[HSE06 hybrid DFT] Sr2Pt2Al3 (C2/m) (remark: doubtful: it includes the strain energy of another functional's geometry): E_f = -0.91 eV per atom
[MACE-MPA-0 (machine-learned potential)] VIr2Al8 (Immm): E_f = -0.56 eV per atom
[r2SCAN+SOC] Zr4Cu3AuAlGa3 (R3m): E_f = -0.49 eV per atom
[HSE06 hybrid DFT] RbK2TiCl6 (R-3): E_f = -2.03 eV per atom
[SG4] Pb4SnSe4Te (Cm) (remark: doubtful: it includes the strain energy of another functional's geometry): E_f = -0.47 eV per atom
[r2SCAN meta-GGA] Ti5TaCo4 (P4/mmm): E_f = -0.33 eV per atom
[MACE-MPA-0 (machine-learned potential)] Zn2Ge2SbAs3 (C2): E_f = -0.11 eV per atom
[PET-OMAD-S (machine-learned potential)] Hf4MoGe3 (I4/mcm): E_f = -0.65 eV per atom